Calculated properties

low-density amorphous InGaZnO4 (4.75 g/cm³), In atom (bonded to 5 O at 2.09 to 2.13 Å), defect-free, quenched sample 3 by r²SCAN with semicore states (remark: such values missed their lab check, which had only other elements; a learned potential made the glass) -> ¹¹⁵In nuclear quadrupole coupling constant (C_Q) 215 MHz
α-quartz SiO2(10-10) with 7.6 vicinal silanols per nm², etch step (*O)3Si(OH) + HF(g) + NH3(g) → (*O)2SiF(OH) + *OH + NH3(g) (HF breaking the Si-O back bond, with NH3 as the proton's relay), 1.31 nm² cell by rev-vdW-DF2//r²SCAN+rVV10 (remark: r2SCAN+rVV10 missed its lab check on barriers; a better way to the gas may need less) -> largest forward energy span between any two states of the reaction profile, including desorption 1.88 eV